DFT (r2SCAN) gives a sheet of ZrSnSe4 [Imm2] (1 layer) (remark: doubtful: it includes the strain energy of another functional's geometry) a formation energy of -0.93 eV/atom.
DFT (r2SCAN) gives Y3Pd4Ga4 [Immm] a formation energy of -0.90 eV/atom.
DFT-LDA gives ordered Mg<sub>0.25</sub>Cd<sub>0.75</sub>Te [No. 8] (remark: doubtful: it includes the strain energy of another functional's geometry) a formation energy of -0.40 eV/atom.
DFT-LDA gives Sc5AgSe4S4 [Imm2] (remark: doubtful: it includes the strain energy of another functional's geometry) a formation energy of -1.64 eV/atom.
hybrid DFT (HSE06) gives FeAlGe [No. 131] a formation energy of 0.28 eV/atom.
BLYP predicts that Cs<sub>2</sub>PdH<sub>4</sub> [No. 136] has a formation energy of -0.47 eV/atom.
DFT (r2SCAN) predicts that SrPd<sub>4</sub>Ag [No. 216] has a formation energy of -0.35 eV/atom.
hybrid DFT (HSE06) predicts that Mg<sub>2</sub>SnGe<sub>2</sub>O<sub>8</sub> [No. 12] has a formation energy of -2.05 eV/atom.
DFT (r2SCAN) predicts that Ru<sub>7</sub>Rh<sub>2</sub>Pt<sub>5</sub> [No. 156] has a formation energy of 0.02 eV/atom.
r2SCAN+SOC predicts that LaIr<sub>4</sub>B<sub>4</sub> [No. 86] (remark: doubtful: it includes the strain energy of another functional's geometry) has a formation energy of -0.62 eV/atom.
MACE-MPA-0 (machine-learned potential) gives ordered Hf<sub>2</sub>NiAs<sub>0.25</sub>P<sub>0.75</sub> [No. 8] a formation energy of -0.94 eV/atom.
DFT (PBEsol) gives CoNi<sub>3</sub>Cu<sub>2</sub> [No. 156] a formation energy of 0.01 eV/atom.
DFT-LDA predicts that TlPbBr3 [Cmcm] (remark: doubtful: it includes the strain energy of another functional's geometry) has a formation energy of -1.10 eV/atom.
DFT (PBEsol) gives ordered Ba<sub>0.5</sub>Sr<sub>0.5</sub>Ag<sub>4</sub>Zn [No. 187] a formation energy of -0.18 eV/atom.
PET-OMat-S (machine-learned potential) gives TaVIrCo<sub>2</sub> [No. 65] a formation energy of -0.28 eV/atom.
SevenNet-0 (machine-learned potential) gives Ca<sub>2</sub>BiSbO<sub>7</sub> [No. 74] a formation energy of -1.94 eV/atom.